First-principles data

With GGA-PBEsol, we obtain for Pca2₁ ZrO2:C (1.56% anion-site substitution, 1.56% of O sites vacant for charge compensation) (zero stress, Zr32CO62 supercell, homogeneous polarization switching via the tetragonal phase) (remark: not checked against measurements) a switching barrier of 17.4 meV per formula unit, an energy of the reversed state relative to the start, with the dopants left in place of -0.1 meV per formula unit and a spontaneous polarization (half the charge switched along c) of 47.0 μC/cm².

Calculations on wurtzite GaN with Mg on 16.7% of the cation sites and Si on 16.7% of the cation sites ((0001) film at +2% biaxial strain, one quasi-random Ga32Mg8Si8N48 cell, lowest unconstrained path found for polarization reversal in 48 formula units) with GGA-PBEsol (remark: not checked against measurements) yield a switching barrier of 87.8 meV per formula unit.

With HSE06 on r²SCAN+rVV10 geometries, we obtain for (Ca, Zr)-codoped w-GaN with Ca on 16.7% and Zr on 16.7% of cation sites (0% biaxially strained (0001) film, disorder represented by a single Ga32Ca8Zr8N48 SQS, concerted polarization flip through the flat-layered hexagonal structure) (remark: not checked against measurements) a switching barrier of 335.5 meV per formula unit.

With LDA, we obtain for wurtzite-phase Al0.67Sc0.33N in which phosphorus occupies 2.08% of the anion positions (zero stress, single Al32Sc16PN47 SQS, homogeneous polarization switching via the nonpolar h-BN-like phase) (remark: not checked against measurements) a switching barrier of 75.5 meV per formula unit, an energy of the reversed state relative to the start, with the dopants left in place of 11.2 meV per formula unit and a spontaneous polarization (half the charge switched along c) of 105.4 μC/cm².

Calculations on wurtzite Al0.75Sc0.25N with Si on 8.33% of the cation sites and C on 8.33% of the anion sites (unstressed, one Al32Sc12Si4C4N44 SQS, +P to −P along the lowest unconstrained path located, 48 f.u. switched) with LDA (remark: not checked against measurements) yield a switching barrier of 82.7 meV per formula unit.

Calculations on Pca2₁ ZrO2 with 12.5% Ce on the cation sites ((111) film with ε_xx = ε_yy = +2% in the film plane, one Zr28Ce4O64 SQS supercell, homogeneous reversal via space group Pbcm, O atoms traversing the cation planes) with LDA (remark: not checked against measurements) yield a switching barrier of 150.7 meV per formula unit, an energy of the reversed state relative to the start, with the dopants left in place of -6.9 meV per formula unit and a spontaneous polarization (half the charge switched along c) of 75.1 μC/cm².

Calculations on the polar o-phase of Hf0.5Zr0.5O2 (Pca2₁) ((101) thin film, -1% epitaxial strain, one Hf16Zr16O64 SQS supercell, lowest unconstrained path found for ferroelectric switching of 32 f.u.) with r²SCAN (remark: not checked against measurements) yield a switching barrier of 56.9 meV per formula unit.

Calculations on Hf0.5Zr0.5O2 (polar orthorhombic Pca2₁) doped with Ba on 3.12% of the cation sublattice and charge-balanced by vacancies on 1.56% of O sites ((001) film with ε_xx = ε_yy = -2% in the film plane, one Zr16Hf15BaO63 SQS supercell, homogeneous reversal via space group Pbcm, O atoms traversing the cation planes) with r²SCAN (remark: not checked against measurements) yield a switching barrier of 133.8 meV per formula unit, an energy of the reversed state relative to the start, with the dopants left in place of 0.7 meV per formula unit and a spontaneous polarization (half the charge switched along c) of 63.2 μC/cm².